Computed values

crystal & space group & system & method & remark & result \\
\hline
Hf$_2$RuPdBi$_2$ & I$\bar{4}$2d & Te at the Bi position, at the allowed chemical potentials that minimize its formation energy & r2SCAN with HSE06 band edges & further charges may be stable & energy of formation for net charge +1 with the electron chemical potential at the VBM 0.39 eV; energy of formation for net charge 0 with the electron chemical potential at the VBM 0.93 eV \\
CaB2C2 & I4/mcm & N on C's site, in the growth that favours it most & r2SCAN with HSE06 band edges & - & energy of formation for net charge +1 with the electron chemical potential at the VBM -0.81 eV; energy of formation for net charge 0 with the electron chemical potential at the VBM 0.17 eV \\
GaN & - & native N interstitial, at the allowed chemical potentials that minimize its formation energy & r2SCAN with HSE06 band edges & - & energy of formation for net charge +3 with the electron chemical potential at the VBM 3.44 eV; energy of formation for net charge +2 with the electron chemical potential at the VBM 3.36 eV; energy of formation for net charge +1 with the electron chemical potential at the VBM 3.71 eV; energy of formation for net charge 0 with the electron chemical potential at the VBM 5.71 eV; energy of formation for net charge -1 with the electron chemical potential at the VBM 8.33 eV \\
orthorhombic SnSe & Pnma & Br at the Se position, at the allowed chemical potentials that minimize its formation energy & r2SCAN+rVV10 with HSE06 band edges & - & energy of formation for net charge +1 with the electron chemical potential at the VBM -0.26 eV; energy of formation for net charge 0 with the electron chemical potential at the VBM 0.78 eV \\
CaGe$_2$O$_5$ & P$\bar{1}$ & native O interstitial, at the allowed chemical potentials that minimize its formation energy & r2SCAN with HSE06 band edges & further charges may be stable & energy of formation for net charge 0 with the electron chemical potential at the VBM 2.83 eV; energy of formation for net charge -1 with the electron chemical potential at the VBM 5.61 eV; energy of formation for net charge -2 with the electron chemical potential at the VBM 8.60 eV \\
AgCuAl$_2$S$_4$ & I$\bar{4}$2m & Cu vacancy, at the allowed chemical potentials that minimize its formation energy & r2SCAN with HSE06 band edges & - & energy of formation for net charge 0 with the electron chemical potential at the VBM 0.55 eV; energy of formation for net charge -1 with the electron chemical potential at the VBM 0.80 eV \\
ScIn(BO$_3$)$_2$ & R$\bar{3}$ & native O interstitial, at the allowed chemical potentials that minimize its formation energy & r2SCAN with HSE06 band edges & - & energy of formation for net charge +2 with the electron chemical potential at the VBM 2.46 eV; energy of formation for net charge +1 with the electron chemical potential at the VBM 2.67 eV; energy of formation for net charge 0 with the electron chemical potential at the VBM 3.62 eV; energy of formation for net charge -1 with the electron chemical potential at the VBM 6.39 eV; energy of formation for net charge -2 with the electron chemical potential at the VBM 8.93 eV \\
beta-RbNdMo$_2$O$_8$ & - & Rb vacancy, at the allowed chemical potentials that minimize its formation energy & r2SCAN with HSE06 band edges & further charges may be stable & energy of formation for net charge +1 with the electron chemical potential at the VBM 2.89 eV; energy of formation for net charge 0 with the electron chemical potential at the VBM 2.09 eV; energy of formation for net charge -1 with the electron chemical potential at the VBM 3.37 eV \\
MgS & R3m & Li interstitial, at the allowed chemical potentials that minimize its formation energy & r2SCAN with HSE06 band edges & - & energy of formation for net charge +1 with the electron chemical potential at the VBM -2.79 eV; energy of formation for net charge 0 with the electron chemical potential at the VBM 1.64 eV \\
ordered In$_{0.25}$Al$_{0.75}$As & P$\bar{4}$3m & H interstitial, at the allowed chemical potentials that minimize its formation energy & r2SCAN with HSE06 band edges & - & energy of formation for net charge +1 with the electron chemical potential at the VBM 1.12 eV; energy of formation for net charge -1 with the electron chemical potential at the VBM 3.06 eV \\
B$_2$CS & I$\bar{4}$2d & F at the S position, at the allowed chemical potentials that minimize its formation energy & r2SCAN with HSE06 band edges & - & energy of formation for net charge +1 with the electron chemical potential at the VBM 1.07 eV; energy of formation for net charge 0 with the electron chemical potential at the VBM 2.83 eV \\
Ba$_4$In$_2$Te$_2$Se$_5$ & P4/mbm & antisite Se on the Te sublattice, at the allowed chemical potentials that minimize its formation energy & r2SCAN+rVV10 with HSE06 band edges & further charges may be stable & energy of formation for net charge +1 with the electron chemical potential at the VBM -0.14 eV; energy of formation for net charge 0 with the electron chemical potential at the VBM 0.01 eV \\
rhombohedral Sb$_2$Te$_3$ & - & native Sb interstitial, at the allowed chemical potentials that minimize its formation energy & r2SCAN+rVV10 with HSE06 band edges & - & energy of formation for net charge +3 with the electron chemical potential at the VBM 1.29 eV; energy of formation for net charge +1 with the electron chemical potential at the VBM 2.05 eV; energy of formation for net charge 0 with the electron chemical potential at the VBM 2.10 eV; energy of formation for net charge -1 with the electron chemical potential at the VBM 2.15 eV \\
chalcopyrite ZnGeP$_2$ & - & antisite Ge on the Zn sublattice, at the allowed chemical potentials that minimize its formation energy & r2SCAN with HSE06 band edges & - & energy of formation for net charge +2 with the electron chemical potential at the VBM -0.73 eV; energy of formation for net charge +1 with the electron chemical potential at the VBM 0.35 eV; energy of formation for net charge 0 with the electron chemical potential at the VBM 1.73 eV; energy of formation for net charge -1 with the electron chemical potential at the VBM 3.86 eV; energy of formation for net charge -2 with the electron chemical potential at the VBM 5.80 eV; energy of formation for net charge -3 with the electron chemical potential at the VBM 8.27 eV \\
ordered W$_{0.5}$Mo$_{0.5}$S$_2$ & P$\bar{6}$m2 & antisite S on the W sublattice, at the allowed chemical potentials that minimize its formation energy & r2SCAN+rVV10 with HSE06 band edges & - & energy of formation for net charge +1 with the electron chemical potential at the VBM 3.71 eV; energy of formation for net charge 0 with the electron chemical potential at the VBM 3.42 eV; energy of formation for net charge -1 with the electron chemical potential at the VBM 4.34 eV; energy of formation for net charge -2 with the electron chemical potential at the VBM 5.77 eV \\
ZnGa$_2$S$_4$ & P$\bar{4}$2m & N at the S position, at the allowed chemical potentials that minimize its formation energy & r2SCAN with HSE06 band edges & - & energy of formation for net charge +2 with the electron chemical potential at the VBM 2.33 eV; energy of formation for net charge 0 with the electron chemical potential at the VBM 2.56 eV; energy of formation for net charge -1 with the electron chemical potential at the VBM 3.90 eV \\